1. amorphous SiOCN with 11% H (modelled as Si40O40N18C10H14), one H2 molecule: r2SCAN+rVV10 (remark: not checked against measurements; the glass is a bond-switching model) E_sol (most stable site, vs. free gas, < 0 if bound, median of 5 cells) -0.14 eV, dissolution energy at the most favorable site including zero-point energy (referenced to the free gas, negative for binding, median across 5 cells) -0.08 eV